| Formula | Space group | Case | Functional | Remark | Result |
|---|---|---|---|---|---|
| Zr3TlS | Cmcm | (130) surface | r2SCAN+rVV10 | - | E$_{surf}$ 1.3 J/m² |
| CuIrB | Fdd2 | - | r2SCAN | - | E$_{f}$ -0.2 eV atom⁻¹ |
| WDy$_{6}$O$_{12}$ | R-3 | - | HSE06 | 4f levels left out | calculated direct gap E$_{g}$^dir 4.49 eV; calculated band gap with SOC 4.31 eV |
| Mg$_{6}$Se$_{5}$S | C2/m | - | G0W0 with spin-orbit coupling | - | calculated band gap 3.5 eV |
| Ga$_{2}$CdSe$_{2}$S$_{2}$ | C2 | - | r2SCAN | - | magnetization M 0.0 μB per atom |
| ReGaGe | I4mm | (110) surface | RPBE | - | RPBE adsorption energy of H -0.733 eV |
| RhW(001) surface | Pmma | - | r2SCAN | - | vacuum work function 4.9 eV |
| CaNdNi4P4 | P4/mmm | - | r2SCAN | - | calculated density 6.25 g/cc; energy relative to the most stable decomposition products -1 meV atom⁻¹; total DOS at the Fermi energy 0.35 per eV per atom |
| La4Pd5Cu2 | P2/m | - | r2SCAN | - | volume per atom 22 Å³ per atom |
| MgSiO$_{3}$ ilmenite | - | neutral silicon vacancy | r2SCAN | - | net magnetic moment of the vacancy supercell relative to the pristine supercell 0.00 μ_B |
| Au$_{2}$Sc | I4/mmm | - | derived from r2SCAN, and from the RPA on the lowest face (on RPBE's orbitals, with r2SCAN's relaxation) | - | product of shear modulus and interatomic spacing divided by the surface energy in the random phase approximation 9.3 |
| SnIn$_{5}$Sb$_{3}$Te(061) surface | C222$_{1}$ | - | r2SCAN+rVV10 | - | E$_{surf}$ 0.6 J/m² |
| SrZr7Ta8C16 | P-1 | - | r2SCAN | - | E$_{f}$ -0.7 eV atom⁻¹ |
| TaTiLuO$_{6}$ | Pna2$_{1}$ | - | r2SCAN | - | volume per atom 11 Å³ per atom |
| VYB$_{4}$(010) surface | Pbam | - | r2SCAN | - | E$_{surf}$ 2.8 J/m² |
| Mn$_{2}$LaSr$_{3}$O$_{8}$ | Amm2 | - | r2SCAN | the magnetic order is undecided | max. atomic moment 2.97 μ_B; magnetisation μ$_{0M}$ 0.44 T; magnitude of the spin polarization at the Fermi level 100 %; energy advantage of parallel spin alignment over the best alternative arrangement 1 meV per magnetic atom |
| GaCoNa$_{2}$O$_{4}$ | R-3m | - | r2SCAN+U | - | shear modulus G 97 GPa; tensile modulus 239 GPa |
| Y$_{4}$N$_{3}$(01-18) surface | R-3m | - | r2SCAN+D4 | - | E$_{surf}$ 1.2 J/m² |
| TmPdGa5 | No. 123 | (112) face | r2SCAN | - | vacuum work function 4.3 eV |
| Mg$_{2}$TeO$_{5}$ | C2/c | - | r2SCAN | - | E$_{f}$ -2.1 eV atom⁻¹ |
| CdBa$_{2}$O$_{3}$ | Immm | - | r2SCAN | - | vertical energy gap from the conduction band edge to the next band up 3.39 eV; smallest energy separation to the next band among states near the valence band maximum 0.90 eV; m$_{h}$* along the lightest direction 0.83 m_e; maximum eigenvalue of the hole effective-mass tensor 11.01 m_e; splitting between the spin-up and spin-down valence band maxima 0.00 eV; energy separation between the highest and second-highest valence bands at the VBM k-point 0.98 eV |
| Cd2SnO4 | Pbam | - | r2SCAN | - | separation between the STH level and the top of the valence band 0.48 eV; self-trapped hole (STH) binding energy 0.16 eV |
| Ni$_{4}$ZnO$_{5}$ | C2/m | - | r2SCAN+U | - | volume per atom 9 Å³ per atom |
| HgAg$_{2}$SiSe$_{3}$S | Cm | neutral silver vacancy | r2SCAN | - | net magnetic moment of the vacancy supercell relative to the pristine supercell 0.00 μ_B |
| MgCN$_{2}$ | R-3m | - | HSE06 | - | magnetization M 0.0 μB per atom |
| MnIrSi | Pnma | (001) surface | r2SCAN | - | E$_{surf}$ 2.0 J/m² |
| Pd4GeSb | Pnma | (114) surface | RPBE | - | DFT-RPBE CO adsorption energy -1.05 eV; DFT-RPBE COOH adsorption energy -0.22 eV; CO adsorption energy minus COOH adsorption energy using the RPBE functional -0.83 eV |
| MnAsSe$_{4}$ | C2/m | - | r2SCAN+rVV10 | - | calculated density 5.54 g/cc; energy relative to the most stable decomposition products 46 meV atom⁻¹; cohesive energy of the solid 3.23 eV atom⁻¹; total DOS at the Fermi energy 0.25 per eV per atom |
| Sn$_{15}$Be$_{16}$ReAs$_{32}$ | P-4 | - | HSE06 | - | calculated band gap 0.9 eV |
| cubic perovskite VSrO$_{3}$ | - | - | r2SCAN | - | E$_{f}$ -3.0 eV atom⁻¹ |
| Sn$_{2}$Pd$_{4}$K(110) surface | I4/mcm | - | r2SCAN | - | non-dissociative CH$_{4}$ adsorption energy with the r2SCAN functional -0.11 eV |
| NiMgGe$_{2}$O$_{6}$ | C2/c | - | r2SCAN+U | - | calculated density 4.98 g/cc; energy relative to the most stable decomposition products 13 meV atom⁻¹ |